Simulation summary

Q: What does vdW-DF-cx give for Ge₅P₁₂Se₅ (Pm)?
A: The volume is 20 Å3/atom.

Task: estimate the r2SCAN+rVV10 result for HgTiO₃ (R3̄).
Answer: formation energy ΔEcp relative to the most competing phases 47 meV/atom

Task: estimate the r²SCAN result for Ba3Ag2 (R-3).
Answer: minimum plasma energy over polarizations 1.72 eV, ratio of the two largest principal plasma energies (smaller/larger) 0.99, solar absorptance of a flat surface 41 %, −Re(ε)/Im(ε) at a wavelength of 1064 nm 0.38, reflectance (1064 nm) 65 % and absolute reflectance anisotropy between polarizations at 1064 nm 6 points

Q: What does HSE06 with spin-orbit coupling give for PbSn₂PoTe₂ (I4/mmm)?
A: The energy gap Eg from the HSE06 hybrid functional with spin–orbit interaction is 0.10 eV, the VB-edge spin splitting Δv from HSE06 is 0.000 meV, the coefficient of the k-linear term in the valence-band-edge spin splitting calculated with HSE06 is 0.00 eV Å, the relative weight of the Rashba component in the HSE06 valence-band-edge spin texture is 0.00 %, the conduction-band-edge spin splitting calculated with HSE06 is 0.000 meV and the linear-in-k spin-splitting parameter of the conduction band edge from HSE06 is 0.00 eV Å.

Task: estimate the GW (G₀W₀@r2SCAN) result for CsMg6Al5Te14 (P1).
Answer: calculated E_gap 3.6 eV

Q: What does r2SCAN+U give for Mn4B6O13 (I-43m)?
A: The ΔEf is -2.5 eV atom⁻¹.

Task: estimate the Boltzmann equation in r2SCAN result for phenacite (Be₂SiO₄) (temperature: 300).
Answer: isotropic average of the lattice thermal conductivity tensor at 300 K (Boltzmann transport, r2SCAN meta-GGA) 60.90 W/m·K, r2SCAN BTE phonon thermal conductivity κph in the direction of poorest heat conduction at 300 K 50.93 W/m·K, max-to-min anisotropy ratio of the phonon thermal conductivity at 300 K from r²SCAN BTE calculations 1.59, mean ratio of phonon line width to phonon frequency at 300 K (DFT-BTE, r2SCAN) 0.31 % and coherence fraction κC/(κP + κC) at 300 K from r2SCAN BTE calculations 1.44 %

Task: estimate the r²SCAN result for HBO₂ (P2₁).
Answer: hydrostatic piezoelectric coefficient dh 4.5 pC/N, lowest principal piezoelectric d coefficient (E ∥ polar axis) -1.2 pC/N, largest shear piezoelectric strain constant 6.7 pC/N, maximum thickness-shear electromechanical coupling coefficient k² 6.5 % and clamped piezoelectric film sensing FoM 15.4 GV/m